r²SCAN+rVV10 gives Na<sub>4</sub>SrGe<sub>2</sub>Se<sub>6</sub> (C2) a hole mass (at 6° from c) of 1.8 m_e, a hole mass (along b) of 5.6 m_e and a hole mass (at 6° from the normal to the bc plane) of 9.0 m_e. r²SCAN predicts that Ni<sub>5</sub>Zn<sub>6</sub> (Immm) has an electrons per atom (filled shells, Ni 3d) of 9.1, a band centre from the Fermi level (filled shells, Ni 3d) of -1.82 eV, an electrons per atom (filled shells, Zn 3d) of 10 and a band centre from the Fermi level (filled shells, Zn 3d) of -7.38 eV. r²SCAN with spin–orbit coupling gives NaHSe<sub>2</sub> (P1) a r2SCAN gap with the coupling of 1.48 eV. r²SCAN+U predicts that Y2MgCoO6 (R-3) has a gap slope with pressure of -9.2 meV/GPa, a theoretical gap slope with log volume of 1.48 eV, a theoretical least direct gap slope with log volume of 1.48 eV, a log moment slope with log volume of 1.09 and a hydrostatic bulk modulus of 162 GPa. r²SCAN+rVV10 predicts that C<sub>9</sub>H<sub>10</sub>N<sub>2</sub>S (P-1) has a shear modulus of 4.3 GPa, a Young's modulus of 11.8 GPa, a Poisson ratio of 0.36, a density of 1.48 g/cm³, a hydrostatic bulk modulus of 13.2 GPa and a universal anisotropy index of 10. r²SCAN gives Ga<sub>7</sub>Al<sub>5</sub> (C2/m) an electrons per atom (filled shells, Ga 4s) of 1.2, a band centre from the Fermi level (filled shells, Ga 4s) of -5.40 eV, an electrons per atom (filled shells, Ga 4p) of 1.9, a band centre from the Fermi level (filled shells, Ga 4p) of -4.56 eV, an electrons per atom (filled shells, Al 3p) of 1.9 and a band centre from the Fermi level (filled shells, Al 3p) of -4.75 eV. r²SCAN predicts that B19 VPt (Pmma) has a largest spin moment within a sphere of 1.39 μB. r²SCAN predicts that MgNiGe<sub>3</sub> (Cmmm) has a nearest neighbours (Ni–Ge) of 2.27 Å and a nearest neighbours (Mg–Ni) of 3.02 Å. r²SCAN+rVV10 gives BaGeS<sub>2</sub> (Pmc2<sub>1</sub>) a gap slope with pressure of -1.0 meV/GPa, a theoretical gap slope with log volume of 0.05 eV, a theoretical least direct gap slope with log volume of 1.03 eV and a hydrostatic bulk modulus of 44.6 GPa. HSE06 predicts that SrAg2SnSe2S2 (C2) has a theoretical least direct gap of 1.45 eV, a theoretical band gap with spin-orbit coupling of 0.86 eV and a theoretical least direct gap with spin-orbit coupling of 1.44 eV. r²SCAN gives Mn<sub>6</sub>RuIr (P4/m) a bulk modulus of 132 GPa. r²SCAN+rVV10 shifted to the HSE06 gap gives Na<sub>2</sub>CdPuSe<sub>4</sub> (P2/m) a refractive index at 589 nm (at 31° from c) of 2.50, a refractive index at 589 nm (at 12° from a) of 2.72 and a refractive index at 589 nm (along b) of 2.74. r²SCAN predicts that Co<sub>3</sub>Ni<sub>2</sub>Ir<sub>2</sub> (C2/m) has a plasma frequency of 4.39 eV, a rms Fermi velocity of 3.50 ×10⁵ m/s, a resistivity times mean free path of 10.9 ×10⁻¹⁶ Ω m², a lowest plasma frequency of 4.06 eV, a highest plasma frequency of 4.56 eV and a resistivity times mean free path along best axis of 9.59 ×10⁻¹⁶ Ω m². r²SCAN shifted to the HSE06 gap predicts that CuB4O7 (Cmcm) has an onset of direct absorption at 1 per μm of 4.60 eV, a theoretical onset above band gap of 0.26 eV, an onset of direct absorption at 10 per μm of 4.75 eV, a direct absorption at 589 nm of 0.00 per μm and an efficiency of an ideal solar cell 0.5 μm thick by direct absorption of 0.0 %. r²SCAN predicts that YAuPb (F-43m) has a reflectance (450 nm) of 53 %, a reflectance (550 nm) of 57 %, a reflectance (633 nm) of 57 % and a reflectance (650 nm) of 57 %. r²SCAN gives Ti<sub>5</sub>Te (P-62m) a plasma frequency of 2.87 eV, a rms Fermi velocity of 2.38 ×10⁵ m/s, a resistivity times mean free path of 15.4 ×10⁻¹⁶ Ω m², a lowest plasma frequency of 2.68 eV, a highest plasma frequency of 3.21 eV and a resistivity times mean free path along best axis of 11.0 ×10⁻¹⁶ Ω m². r²SCAN gives FePt3 (I4/mmm) a shear modulus of 80.7 GPa, a Young's modulus of 218 GPa, a Poisson ratio of 0.35, a density of 18.1 g/cm³, a hydrostatic bulk modulus of 243 GPa and a universal anisotropy index of 0.76. Experimentally, FePt3 (isoferroplatinum, Pm-3m) has a density of 18.42 g/cm³ (calculated from X-ray cell). r²SCAN+rVV10 predicts that LiBr<sub>7</sub> (P-1) has a mean electron effective mass of 0.30 electron masses. r²SCAN+rVV10 gives NaCu2RuCl8 (P-1) a net magnetic moment of 0.0 μB per atom. r²SCAN predicts that Ta<sub>3</sub>Al (Pm-3n) has a mean Bader charge (Ta) of -0.03 e and a mean Bader charge (Al) of 0.08 e. r²SCAN+U shifted to the HSE06 gap gives Ca<sub>2</sub>YWO<sub>6</sub> (C2/m) a theoretical onset above band gap of 1.06 eV, an onset of direct absorption at 10 per μm of 2.94 eV, a direct absorption at 589 nm of 0.64 per μm and an efficiency of an ideal solar cell 0.5 μm thick by direct absorption of 8.9 %. r²SCAN gives Mg<sub>2</sub>Pd<sub>5</sub>Bi (I4/mmm) a mean Bader basin volume (Mg) of 5.4 Å³, a mean Bader basin volume (Pd) of 20.2 Å³ and a mean Bader basin volume (Bi) of 19.6 Å³. r²SCAN gives RuS<sub>3</sub>O<sub>9</sub> (Cc) a mean electron effective mass of 3.40 electron masses. r²SCAN+rVV10 gives sodium tetraiodoaluminate (NaAlI<sub>4</sub>) (Pnma) a mean Bader basin volume (Na) of 11.0 Å³, a mean Bader basin volume (Al) of 6.7 Å³ and a mean Bader basin volume (I) of 54.1 Å³.